DFT results

r2SCAN gives a thiospinel CuTi<sub>2</sub>S<sub>4</sub>(1 0 0) slab (Fd-3m, no. 227) (terminated by a half-occupied layer of Cu, with Ti<sub>2</sub>S<sub>4</sub> beneath) a work function φ of 4.93 eV.

r2SCAN with HSE06 band edges gives the point defect Vac<sub>O</sub> in ordered Mg<sub>0.75</sub>Zn<sub>0.25</sub>O (Pm-3m, no. 221) (site 3d at 0.5 0 0) (remark: further charges may be stable) a number of unpaired electrons per defect of charge +2 of 0.00, a number of unpaired electrons per defect of charge +1 of 1 and a number of unpaired electrons per defect of charge 0 of 0.00.

r2SCAN predicts that a MnAl<sub>3</sub>(1 0 1) slab (I4/mmm, no. 139) (terminated by a half-occupied layer of Al, with Al and Mn beneath) has an out-of-plane displacement of outer aluminum atoms (positive away from the slab centre) of -0.08 angstrom.

DD-RSH-CAM gives the point defect Te<sub>Zn</sub> in ordered Cd<sub>0.5</sub>Zn<sub>0.5</sub>Te (Cm, no. 8) (site 2a at 0.75 0 0.42) an E(2+/1+) - E<sub>VBM</sub> of 0.21 eV, an E<sub>CBM</sub> - E(2+/1+) of 2.08 eV, an E(1+/0) - E<sub>VBM</sub> of 0.59 eV, an E<sub>CBM</sub> - E(1+/0) of 1.69 eV, an E(0/1-) - E<sub>VBM</sub> of 1.26 eV and an E<sub>CBM</sub> - E(0/1-) of 1.03 eV.

r2SCAN predicts that the (001) surface of LiPrGe2 (Pnma) (ending in Ge over Li) has an out-of-plane displacement of outer germanium atoms (positive away from the slab centre) of 0.12 angstrom.

r2SCAN predicts that the (100) surface of TbNi4Au (F-43m) (ending in half a plane of Au over 2 Ni) has a tensile surface stress τ averaged over in-plane directions of 1.2 N/m.

HSE06 predicts that the point defect Cr<sub>Zn</sub> in orthorhombic zinc germanium nitride has an E(2+/1+) - E<sub>VBM</sub> of 0.86 eV, an E<sub>CBM</sub> - E(2+/1+) of 2.39 eV, an E(1+/0) - E<sub>VBM</sub> of 2.10 eV and an E<sub>CBM</sub> - E(1+/0) of 1.15 eV.

r2SCAN with HSE06 band edges predicts that interstitial N in β-Ga2O3 (C2/m) (remark: further charges may be stable) has an E(0/1-) - E<sub>VBM</sub> of 3.84 eV and an E<sub>CBM</sub> - E(0/1-) of 0.34 eV.

DD-RSH-CAM predicts that the point defect Vac<sub>O</sub> in alpha-calcium metasilicate (C2/c, no. 15) (site 8f at 0.15 0.15 0.19) (remark: further charges may be stable) has an E(1+/0) - E<sub>VBM</sub> of 4.80 eV and an E<sub>CBM</sub> - E(1+/0) of 4.13 eV.

r2SCAN with HSE06 band edges predicts that the point defect F<sub>O</sub> in CuMgVO<sub>4</sub> (Cmcm, no. 63) (site 8g at 0.25 0.02 0.25) (remark: further charges may be stable) has a number of unpaired electrons per defect of charge +1 of 0.00 and a number of unpaired electrons per defect of charge 0 of 1.

r2SCAN with HSE06 band edges predicts that Ga vacancy in Pr4Ga2O9 (P21/c) (site 4e at 0.28 0.69 0.87) (remark: further charges may be stable) has a number of unpaired electrons per defect of charge +1 of 0.00, a number of unpaired electrons per defect of charge 0 of 1 and a number of unpaired electrons per defect of charge -3 of 0.00.

r2SCAN predicts that a sulvanite-type copper vanadium selenide(1 1 1) slab (terminated by 3 Cu, with Se beneath) has a work function φ of 5.77 eV.